Crystal & Case & Theory & Remark & Result \\
\hline
Zr(CH3O)(MeCp)2 adsorbed on Si-terminated ZrSi2(021) (axes c < a < b) & - & RPBE//rev-vdW-DF2 & the same calculation in rev-vdW-DF2 missed its lab check & formation energy ΔEf with respect to solid zirconium and gaseous CH4, H2O and H2 12.98 eV \\
(111) face of silicon in which each topmost atom carries one OH & surface O atom (bonded to H, and to In of the adsorbate; accepting 2 H bonds from O, donating an H bond to O; 1.3 Å above the adsorbate-free surface's top heavy atom) beside reacted InMe3 (split into C2H7InO (with OH from the slab, with no bond to the surface) and CH3 (on Si)), coverage 0.87 × 10¹⁴ cm⁻² & r2SCAN on r2SCAN+rVV10 geometries & an idealized termination; other products may be lower & initial-state Bader charge of O (no core hole) -1.30 e; O Bader charge (core-hole state, incl. hole charge) -0.81 e \\
amorphous phase of In-Ga-Zn-O with 3:2:1 cation stoichiometry & 12 O atoms (those within 4 Å of the defect) at an O vacancy (charge +2; the missing O was bonded to 2 In, 1 Ga and 1 Zn; nearest metals In at 2.4 Å, In at 2.5 Å, Ga at 2.6 Å, Zn at 2.9 Å and Zn at 3.0 Å) & r2SCAN & not checked against measurements; a learned potential made the glass; without the cell's charged background, about 0.2 eV higher per unit of positive charge & average initial-state O 1s BE shift vs. the same atoms in the defect-free cell 0.09 eV \\
pristine (111) facet of Al & ordered monolayer of the carboxylic acid C13H10O2 (R-COOH → RCOO* + ½ H2, R = biphenyl-4-yl), molecular coverage 4.15 nm⁻², 2 per periodic cell & r2SCAN+rVV10 on rev-vdW-DF2 geometries & this kind of calculation missed its lab check; such changes were mostly too negative; a thicker slab binds a little more weakly & work-function modification Δϕ due to the coating -1.64 eV \\